First-principles data

At the HSE06 hybrid DFT level, AlZnCa$_6$ (space group I4/mmm) shows a DOS near E$_F$ (about ±0.2 eV) of 0.588 states/eV per atom.

According to DFT-LDA, the (0 1 0) AuFeSb$_4$ surface (space group P2$_1$/c) (12.8-Å-thick slab) has a DOS near E$_F$ (about ±0.2 eV) of 0.535 states/eV per atom, a spin polarization around the Fermi energy of 0.93 % and a maximum local spin moment of 0.500 μ_B.

At the MGGAC level, the (1 1 0) MnTa$_4$ surface (space group I4/m) (5.1-Å-thick slab) shows a DOS near E$_F$ (about ±0.2 eV) of 1.123 states/eV per atom.

At the DFT (PBEsol) level, the (1 0 1) VTiAs surface (space group P4/nmm) (9.5-Å-thick slab) shows a DOS near E$_F$ (about ±0.2 eV) of 0.953 states/eV per atom.

According to HSE06 hybrid DFT, Ga$_4$Co$_5$Mg (space group P4/mmm) has a DOS near E$_F$ (about ±0.2 eV) of 0.181 states/eV per atom.

According to r2SCAN+D3(BJ), the (100) surface of SrMg2PtSi (space group I4mm) (6.6 Å film) has a DOS near E$_F$ (about ±0.2 eV) of 0.614 states/eV per atom.

At the r2SCAN+SOC level, the (1 0 0) CuAu$_3$ surface (space group I4/mmm) (9.9-Å-thick slab) shows a DOS near E$_F$ (about ±0.2 eV) of 0.253 states/eV per atom.

According to r2SCAN+SOC, the (001) surface of Nb10Mo (space group C2/m) (18.5 Å film) has a DOS near E$_F$ (about ±0.2 eV) of 1.244 states/eV per atom.

At the r2SCAN meta-GGA level, Pd$_2$Pt$_7$ (space group P-31m) shows a DOS near E$_F$ (about ±0.2 eV) of 1.800 states/eV per atom.

According to DFT (PBEsol), the (10-10) ZnCu$_2$IrSc$_4$ surface (space group R-3m) (6.6-Å-thick slab) has a DOS near E$_F$ (about ±0.2 eV) of 0.778 states/eV per atom.

At the DFT (PBEsol) level, the (0 1 0) Ca$_6$O$_5$F surface (space group C2/m) (10.1-Å-thick slab) shows a DOS near E$_F$ (about ±0.2 eV) of 0.185 states/eV per atom.

At the DFT-LDA level, BiInAg (space group Immm) shows a DOS near E$_F$ (about ±0.2 eV) of 0.399 states/eV per atom.

According to HSEsol, the (110) surface of CaMgAgGa (space group F-43m) (9.8 Å film) (remark: doubtful) has a DOS near E$_F$ (about ±0.2 eV) of 0.308 states/eV per atom.

According to rev-vdW-DF2, Ta$_3$HfC$_2$As$_2$ (space group P3m1) has a DOS near E$_F$ (about ±0.2 eV) of 0.257 states/eV per atom.

According to HSE12+SOC, a thin (100)-oriented layer of AgMgSr (thickness: approx. 9 Å, indexing: ordered cell, substitution: Cd for outermost Ag) has a DOS near E$_F$ (about ±0.2 eV) of 0.614 states/eV per atom.

At the r2SCAN meta-GGA level, the (1 0 0) AlRu$_3$Sc$_2$ surface (space group Cmmm) (8.7-Å-thick slab) (remark: doubtful) shows a DOS near E$_F$ (about ±0.2 eV) of 0.823 states/eV per atom.